Simulation summary

1. h-BN (P63/mmc), vacancy of N next to interstitial H, at the measured lattice, charge -1, C1 but nearly Cs symmetry: DFT (r2SCAN) bond length H-B (at the defect) 1.168 Å, net spin moment 1 μB